Computed values

Compound, Symmetry, System, Method, Remark, Result
trigonal La3Ni26, "P-3m1, No. 164", (0001)-oriented surface, r2SCAN, -, surface energy 1.96 J m-2
tetragonal PdAgGa2, "P42/mnm, No. 136", -, r2SCAN, -, total magnetic moment per atom 0.00 μB/atom
trigonal Ni2Pd3, "P-3m1, No. 164", -, r2SCAN, -, shear modulus 66 GPa; Young's modulus of elasticity 176 GPa
Sr3NiO5, P21/m, -, r²SCAN+U, -, mass density 5.31 g/cm³; E_compound − E_competing phases 84 meV/atom
monoclinic Y2PtZrO6, "C2/m, No. 12", -, AFQMC on cohesion (against r²SCAN), -, change in cohesive energy on going from DFT to auxiliary-field QMC 0.09 eV per atom
Li6NI3, Fm-3m, -, r2SCAN, -, total magnetic moment per atom 0.00 μB/atom
beta-Ag3VO4, -, (101)-oriented surface, r2SCAN, -, surface energy 0.45 J m-2
hexagonal SnGeSi2, "P63mc, No. 186", -, r2SCAN, -, calculated band gap Eg 0.20 eV
KLaTaMoO6, P1, -, r2SCAN, -, total magnetic moment per atom 0.00 μB/atom
LaMgTiN3, Pnma, -, r2SCAN, -, total magnetic moment per atom 0.00 μB/atom
K2CdSn, Cmcm, -, r2SCAN, -, total magnetic moment per atom 0.00 μB/atom
orthorhombic Ti2RuO5, "Pmmm, No. 47", -, r²SCAN+U, the magnetic order is undecided, maximum local moment m_max 1.00 μB; magnetisation μ0M 0.15 T; absolute DOS spin polarization at EF 68 %; ferromagnetic stabilization energy relative to the lowest competing magnetic order 2 meV per magnetic atom
Fe4C, P6122, -, r2SCAN, -, total magnetic moment per atom 1.96 μB/atom
triclinic PdTe6O13, "P-1, No. 2", spin-unpolarized, HSE06+D3, -, volume 14.5 A^3/atom
triclinic In3AsS6, "P-1, No. 2", -, r²SCAN+rVV10, -, volume 22.1 A^3/atom
cubic TcAg2Zn, "Fm-3m, No. 225", -, r2SCAN, -, ΔEf 0.47 eV per atom
trigonal Cr3TiTe6, "P-31m, No. 162", -, SCAN, the magnetic order is undecided, maximum local moment m_max 3.61 μB; magnetisation μ0M 0.45 T; absolute DOS spin polarization at EF 80 %; ferromagnetic stabilization energy relative to the lowest competing magnetic order 44 meV per magnetic atom
monoclinic Cu3GaO3, "C2/m, No. 12", -, r2SCAN, -, volume 10.9 A^3/atom
CuPdO2, P42/mmc, -, r²SCAN+U, -, maximum local moment m_max 0.60 μB; magnetisation μ0M 0.00 T; absolute DOS spin polarization at EF 0.00 %; ferromagnetic stabilization energy relative to the lowest competing magnetic order -21 meV per magnetic atom
trigonal MnSc2HfSe6, "P-31c, No. 163", -, r²SCAN+rVV10, -, mass density 5.62 g/cm³; E_compound − E_competing phases 11 meV/atom; atomization energy per atom 5.11 eV per atom
1T'-TaTe2, C2/m, -, r²SCAN+rVV10, -, total magnetic moment per atom 0.00 μB/atom
orthorhombic GaV12O30, "Pmm2, No. 25", (001)-oriented surface, r2SCAN, -, surface energy 0.09 J m-2
tetragonal TiCrMnC, "P4/mmm, No. 123", "double counting: fixed, bands: r2scan, kelvin: 600", "r²SCAN+DMFT at 600 K with a fixed double counting, paramagnetic", -, DMFT-calculated electronic gap of the paramagnet 0.0 eV; DFT+DMFT mass enhancement factor 1.46; Sommerfeld coefficient γ per formula unit from DMFT 11.8 mJ/(mol K²); largest screened local moment along one axis from paramagnetic DMFT 0.59 μB; maximum DMFT instantaneous local moment √⟨m_z²⟩ 2.00 μB
hexagonal NiPdP, "P-62m, No. 189", -, r2SCAN, -, mass density 8.70 g/cm³; E_compound − E_competing phases 47 meV/atom; atomization energy per atom 4.51 eV per atom; electronic density of states at the Fermi level N(EF) 0.62 per eV per atom